Calculated properties

r2SCAN+U predicts that O4 Si1 V2 (space group Pnma, no. 62) (remark: the magnetic order is undecided) has a magnetic moment per atom of 0.0 Bohr magnetons per atom.
r2SCAN predicts that yttrium ruthenate pyrochlore (remark: the magnetic order is undecided) has a magnetic moment per atom of 0.0 Bohr magnetons per atom.
r2SCAN+rVV10 predicts that Bi2 Te1 (space group P-3m1, no. 164) has a magnetic moment per atom of 0.0 Bohr magnetons per atom.
r2SCAN+rVV10 predicts that Bi1 Mo1 S3 (space group P1, no. 1) has a magnetic moment per atom of 0.0 Bohr magnetons per atom.